At the r2SCAN+rVV10 level, the reaction Al-O + H2O → Al-OH + H-O of one molecule with one Al-O bond in Al2SiO5 glass (attack on the Al of an AlO5 unit at one 1.92 Å bond chosen for a low saddle point, leaving O shared by 3 Al at 124° and 127° to that bond) (remark: a learned potential made the glass; other bonds change too) shows a ZPE correction to the reaction energy (from the gas-phase molecule and pristine glass) of 0.15 eV.